Formula, Symmetry, Case, Functional, Result
gallium(II) iodide, "C2, monoclinic", "(100) surface plane, 12.4 Å thick layer", PBEsol, computed bandgap energy 2.31 eV
MgZnSi2O6, C2/c, -, rigid-ion Morse (force field), volume per atom 11.1 Å3/atom
Zr2AlC, "R-3m, rhombohedral", "(11-20) surface plane, 8.2 Å thick layer", LDA, workfunction 3.33 eV
Hf3Ti7Ga3Sb3, "P-62m, hexagonal", "neutral Ti-on-Sb antisite defect, 32 atoms per supercell", HSE06, "near-Fermi-level density of states (DOS, window half-width ≈ 0.4 eV) 0.522 states/eV per atom"
ordered InP0.125As0.375Sb0.5, "Pm, monoclinic", -, B1WC, computed ε(lowest unoccupied) − ε(highest occupied) 0.000 eV
Sc2RuAgC, "P4/mmm, tetragonal", "N replacing C, sublattice concentration 1/6", r2SCAN, "near-Fermi-level density of states (DOS, window half-width ≈ 0.4 eV) 0.469 states/eV per atom"
ordered Ga0.5Al0.5P0.125As0.875, "R3, rhombohedral", "Sn replacing Al (site 2 of 2), sublattice concentration 1/8", r2SCAN, energy of substitution 1.32 eV
ordered Hg0.5Zn0.5Se0.25Te0.75, "P3m1, trigonal", -, HSE06, electron band mass 0.05 m_0